Simulation summary

Q: What does r2SCAN+rVV10 give for a top Sr atom (originally bonded to 7 F) carrying 2 acnac (the surface has 2 F fewer; acnac = 4-iminopent-2-en-2-olate) on SrF2(111) (1.29 nm² cell)?
A: The Bader charge of the Sr atom is 1.71 e, the total Bader charge of the ligands is -1.68 e, the outward displacement of the Sr atom is 0.08 Å, the length of the Sr atom's shortest bond to the surface is 2.43 Å and the number of the Sr atom's remaining bonds to the surface is 5.